We ran r²SCAN+rVV10 on the band of the O-H stretch of OH bonded to Hf and Ti (one mode per cell) at the reacting site after the step Hf-O-H* + TiCl4 → Hf-O-TiCl3* + HCl (earlier: HfCl4 binds at O-H and loses Cl as HCl, then H2O replaces the grafted group's Cl with OH, releasing HCl (three times)) on hydroxylated α-cristobalite SiO2(101) (single silanols, 4.9 OH/nm²) (cell area 1.6 nm²) (remark: not checked against measurements; the product may have lower forms) and found that its surface-normal component of the infrared intensity per cell is 6.4 km/mol.